Crystal  System  Method  Remark  Result
the reaction CH2NH2* → CHNH2* + H* on Mo(321)  -  r2SCAN+rVV10//rev-vdW-DF2  the same calculation in rev-vdW-DF2 missed its lab check  reaction barrier measured from the adsorbed reactant 0.80 eV
CF₃C(O)CC(CF₃)O* dissociation into CC(CF₃)O* and CF₃CO* on Ru(0001)  -  rev-vdW-DF2  this method missed its lab check  reaction barrier measured from the adsorbed reactant 0.66 eV
Hf(NH₂)* dissociation to Hf(NH)* + H* on the HfN(100) surface exposing both Hf and N  -  optB88-vdW//rev-vdW-DF2  the same calculation in rev-vdW-DF2 missed its lab check; the program warned about an electronic state; the barrier may be too low, as DFT didn't follow the whole path  reaction barrier measured from the adsorbed reactant 0.82 eV
AlH₃(N(CH₃)₃)* → AlH₃* + N(CH₃)₃* on Al/Ir-terminated IrAl(110)  -  RPBE//rev-vdW-DF2  it probably has a faster way to split  reaction barrier measured from the adsorbed reactant 0.71 eV; transition-state energy referenced to the vapor-phase reactant -2.04 eV
CH₃NH₂* dissociation to CH₃NH* + H* on the CoSi(100) surface exposing both Co and Si  -  RPBE//rev-vdW-DF2  -  reaction barrier measured from the adsorbed reactant 1.31 eV; transition-state energy referenced to the vapor-phase reactant 0.48 eV
reaction AlH3(N(CH3)3)* → AlH3* + N(CH3)3* on Al/Ni-terminated NiAl(110) precovered with 4.3 CO per nm²  slab area 0.94 × 10⁻¹⁴ cm² per cell  rev-vdW-DF2  this method missed its lab check on clean surfaces' barriers  reaction barrier measured from the adsorbed reactant 0.91 eV; transition-state energy referenced to the vapor-phase reactant -1.16 eV
surface decomposition of SiH₂F₂* to SiH₂F* + F* on the Si termination of NiSi₂(111)  -  RPBE//rev-vdW-DF2  -  reaction barrier measured from the adsorbed reactant 1.19 eV; transition-state energy referenced to the vapor-phase reactant 1.28 eV
the reaction C2H4* → 2 CH2* on Si-terminated tetragonal WSi2(112)  -  optB88-vdW//rev-vdW-DF2  the same calculation in rev-vdW-DF2 missed its lab check  reaction barrier measured from the adsorbed reactant 1.71 eV; transition-state energy referenced to the vapor-phase reactant 0.35 eV
fragmentation of surface-bound SiF₃N(CH₃)₂ into surface-bound N(CH₃)₂ and SiF₃ on the Si-terminated (021) plane of C49-type TiSi₂ (a shortest, b longest)  -  optB88-vdW//rev-vdW-DF2  the same calculation in rev-vdW-DF2 missed its lab check; DFT didn't follow the whole path  reaction barrier measured from the adsorbed reactant 0.75 eV; transition-state energy referenced to the vapor-phase reactant 0.12 eV
elementary step C5H6* → C5H5* + H* on the Ni/Si-terminated (111) surface of NiSi  -  optB88-vdW//rev-vdW-DF2  the same calculation in rev-vdW-DF2 missed its lab check  reaction barrier measured from the adsorbed reactant 0.87 eV; transition-state energy referenced to the vapor-phase reactant -1.03 eV
reaction SiH2* → SiH* + H* on Si-terminated ZrSi2(021) (axes c < a < b)  -  r2SCAN+rVV10//rev-vdW-DF2  the same calculation in rev-vdW-DF2 missed its lab check  reaction barrier measured from the adsorbed reactant 0.28 eV
(CH₃)₂NNH₂* dissociation into N(CH₃)₂* and NH₂* on W(110)  -  optB88-vdW//rev-vdW-DF2  the same calculation in rev-vdW-DF2 missed its lab check  reaction barrier measured from the adsorbed reactant 0.25 eV; transition-state energy referenced to the vapor-phase reactant -1.63 eV
Al–ligand bond scission in Al(N(CH₃)₂)Cl* yielding AlCl* and N(CH₃)₂* on the Al/Sc-terminated (111) surface of Al₃Sc  -  r2SCAN+rVV10//rev-vdW-DF2  the same calculation in rev-vdW-DF2 missed its lab check  reaction barrier measured from the adsorbed reactant 0.74 eV
splitting of chemisorbed CH₃CH₂CH₂ into adsorbed CH₃CH₂CH and a hydrogen adatom on Al-terminated θ-CuAl₂(001)  -  optB88-vdW//rev-vdW-DF2  the same calculation in rev-vdW-DF2 missed its lab check  reaction barrier measured from the adsorbed reactant 1.51 eV
the reaction OCHC(O)O* → CHC(O)O* + O* on Cu(111)  -  rev-vdW-DF2  this method missed its lab check  reaction barrier measured from the adsorbed reactant 1.80 eV
dissociation step *CNH → *NH + *C on the (111) facet of Rh  -  optB88-vdW//rev-vdW-DF2  the same calculation in rev-vdW-DF2 missed its lab check  reaction barrier measured from the adsorbed reactant 1.55 eV
surface decomposition of SiCl₃* to SiCl₂* + Cl* on the Si termination of TaSi₂(101̄2)  -  optB88-vdW//rev-vdW-DF2  the same calculation in rev-vdW-DF2 missed its lab check  reaction barrier measured from the adsorbed reactant 0.28 eV
surface decomposition of NbH₂* to NbH* + H* on the Si termination of NbSi₂(101̄2)  -  r2SCAN+rVV10//rev-vdW-DF2  the same calculation in rev-vdW-DF2 missed its lab check; the surface itself rearranges  reaction barrier measured from the adsorbed reactant 0.49 eV
the reaction SiClI2* → SiClI* + I* on Si-terminated CoSi2(111)  -  RPBE//rev-vdW-DF2  -  reaction barrier measured from the adsorbed reactant 0.04 eV
*CH₃ decomposition to *CH₂ + *H over Ir(111) already covered by 7.8 CH₃/nm²  slab area 1.03 × 10⁻¹⁴ cm² per cell  optB88-vdW//rev-vdW-DF2  the same calculation in rev-vdW-DF2 missed its lab check on clean surfaces' barriers  reaction barrier measured from the adsorbed reactant 0.40 eV; transition-state energy relative to that on the clean surface, both referenced to the gas phase 1.10 eV
surface reaction CH₃(a) → CH₂(a) + H(a) on the N termination of ε-TaN(101̄1)  -  r2SCAN+rVV10//rev-vdW-DF2  the same calculation in rev-vdW-DF2 missed its lab check  reaction barrier measured from the adsorbed reactant 0.57 eV
CH₃C(CH)N* dissociation to CH₃C(C)N* + H* at the (0001) surface of cobalt  -  rev-vdW-DF2  this method missed its lab check  reaction barrier measured from the adsorbed reactant 0.63 eV
surface decomposition of AlHBr₂* to AlBr₂* + H* on the Al termination of Al₃Ti(110)  -  rev-vdW-DF2  this method missed its lab check  reaction barrier measured from the adsorbed reactant 0.40 eV; transition-state energy referenced to the vapor-phase reactant -1.72 eV
reaction CoCp2* → Co(Cp)* + (Cp)* on Al/Co-terminated CoAl(110)  -  optB88-vdW//rev-vdW-DF2  the same calculation in rev-vdW-DF2 missed its lab check; the program warned about an electronic state; the saddle has no imaginary mode on a rigid slab; DFT didn't follow the whole path  reaction barrier measured from the adsorbed reactant 0.90 eV
the reaction HCl* → Cl* + H* on Si-terminated tetragonal MoSi2(112) precovered with 9.7 N per nm²  1.24 nm² cell  RPBE//rev-vdW-DF2  the surface itself rearranges; an adsorbed state may be short-lived; only a state on top of the layer, and a chemisorbed one may have been missed; the layer has a lower arrangement that the search missed; the barrier may be too high, as the path starts above the reactants' lowest state; may include a further rebuilding of the surface  reaction barrier measured from the adsorbed reactant 0.71 eV